{"formula": "gaseous Cu(NH2NH)(dmap)", "case": "dmap: 1-dimethylamino-2-propoxide", "xc": "ωB97M-V//ωB97X-D3(BJ)", "spin multiplicity of the ground state": 2}
{"formula": "gaseous MnCp(CO)2(NCMe)⁺", "case": "cation of: (acetonitrile)dicarbonyl(cyclopentadienyl)manganese", "xc": "ωB97M-V//ωB97X-D3(BJ)", "ground-state spin multiplicity (2S + 1)": 2}
{"formula": "gaseous CoH(SiHCl2)Cl2", "xc": "ωB97M-V//ωB97X-D3(BJ)", "remark": "a species has a lower, rearranged form", "spin multiplicity of the ground state": 4}
{"formula": "gaseous Ta(SiH3)(CO)4", "xc": "ωB97M-V//ωB97X-D3(BJ)", "spin multiplicity of the ground state": 1}
{"formula": "gaseous Mo(cyclo[NSiH2NHSiH2])(N(CH3)2)3", "xc": "ωB97M-V//ωB97X-D3(BJ)", "spin multiplicity of the ground state": 1}
{"formula": "gaseous Ni(OOH)Cp", "xc": "ωB97M-V//ωB97X-D3(BJ)", "spin multiplicity of the ground state": 3}
{"formula": "gaseous Ni(C2H5)Cl", "xc": "ωB97M-V//ωB97X-D3(BJ)", "spin multiplicity of the ground state": 1}
{"formula": "gaseous Cu(hfac)2⁻", "case": "anion of: bis(hexafluoroacetylacetonato)copper", "xc": "ωB97M-V//ωB97X-D3(BJ)", "ground-state spin multiplicity (2S + 1)": 1}
{"formula": "gaseous CoCp(PF3)⁻", "case": "anion of: (cyclopentadienyl)(trifluorophosphine)cobalt", "xc": "ωB97M-V//ωB97X-D3(BJ)", "ground-state spin multiplicity (2S + 1)": 2}
{"formula": "gaseous Pt(CH3O)2F4", "xc": "ωB97M-V//ωB97X-D3(BJ)", "spin multiplicity of the ground state": 3}
{"formula": "gaseous Fe(CO)4(N2)⁺", "case": "cation of: tetracarbonyl(dinitrogen)iron", "xc": "ωB97M-V//ωB97X-D3(BJ)", "ground-state spin multiplicity (2S + 1)": 2}
{"formula": "gaseous Ni(CH3S)Cl", "xc": "ωB97M-V//ωB97X-D3(BJ)", "spin multiplicity of the ground state": 3}